the gas-phase reaction Cu(acac)2 → Cu(acac) + acac, acac: acetylacetonato; PBE0-D3(BJ); Cu-O distance to the leaving ligand in the reactant: 1.911 Å; total Wiberg-Mayer bond order to the leaving ligand: 0.58; Bader charge on the leaving ligand in the reactant: -0.62 e; electronic dissociation energy to unrelaxed fragments: 403 kJ/mol